Formula	Case	Functional	Remark	¹⁷O C_Q [MHz]	EFG asymmetry parameter η
amorphous InGaZnO₄ cooled from the melt at 270 K/ps	O atom (bonded to 3 In and 1 Zn at 1.96 to 2.37 Å), pristine, quenched model 6	r2SCAN	such values missed their lab check; a learned potential made the glass	4.07	0.43